ordered Sn0.5Si0.5O2 (space group Cmmm), (010) surface, 9.6 Å thick film by PBE0@PBE → calculated band-gap energy 4.03 eV